monoclinic HfO2 in P21/c, La on Hf's site next to W on Hf's site, charge 0, spin 1/2, about C1 symmetry by r²SCAN on HSE06 geometries -> total hafnium spin population 0.04 electrons, total lanthanum spin population 0.00 electrons, total oxygen spin population 0.23 electrons, total tungsten spin population 0.72 electrons
α-quartz SiO2, Hf–Na complex (Hf_Si–Na_i), 0 charge state, S = 1/2, symmetry close to C1 by HSE06 hybrid DFT (remark: this charge is never the stable one) -> total hafnium spin population 0.58 electrons, total sodium spin population 0.01 electrons, total oxygen spin population 0.38 electrons, total silicon spin population 0.03 electrons